Computed values

With optB88-vdW//rev-vdW-DF2, we obtain for a (113)-oriented orthorhombic TiSi2 surface in #70 (outer planes as cut: Ti/Si/Si/Si at depths of 0.0/0.2/0.8/1.0 Å, axes: 4.8 × 8.3 × 8.5 Å) (remark: not checked against measurements) a work function of 3.93 eV. Experimentally, TiSi2 (Fddd) has a work function of 3.95 eV.
With r2SCAN ΔSCF on r2SCAN+rVV10 geometries, we obtain for an Al atom (in AlHO; bonded to O, and to 3 O of the surface) of the adsorbed product of the step (O)2AlMe* + H2O → (O)2Al(OH)* + CH4 (earlier: AlMe3 monomer binds at O-H and loses Me as CH4, then the grafted group loses Me as CH4 to another O-H) on hydroxyl-terminated α-Al2O3(0001) at a bridging OH coverage of 15.3 nm⁻² (coverage 0.73 × 10¹⁴ cm⁻²) (remark: its lab check passed, but had no case like this; its calibration, in a metal, may not carry over; the product may have lower forms) a core-level Al 2p3/2 binding energy (from the vacuum level of the adsorbate-free surface, calibrated to one measured line) of 77.79 eV.
Calculations on aqueous Ge-Si scission with F⁻ as the etching species (Ge(SiH3)(OH)2-SiH3 cluster for SiGe) (2 additional explicit waters, etchant concentration 1 mol/L, direct mechanism with no adduct formation, alternative to the lowest-energy path located) with PBE0-D3(BJ)/SMD//B3LYP-D4 (remark: this method missed its lab check; rough, as a constrained structure stands in for a saddle; ωB97M-V's barriers for Ge and SiGe are far above those from measured etch rates) yield a Gibbs energy barrier at 25 °C (largest rise from the reactants or any minimum reached first) of 107.8 kJ/mol.
With ωB97M-V//r2SCAN+rVV10, we obtain for the reaction Co(CO)3(NO) → Co(CO)2(NO)* + CO on SiOCH, modeled as methylated amorphous SiO2 with 2.8 Si-CH3 and 1.4 OH per nm² (cell footprint 1.45 nm²) (remark: not checked against measurements; its electronic state is in doubt; one patch of a glass that a learned potential made; the slab may have a lower form) a reaction energy (from the separated reactants to the adsorbed products) of 0.29 eV, a reaction energy (from the separated reactants to the separated products) of 0.64 eV and a desorption energy of the gaseous product of 0.35 eV.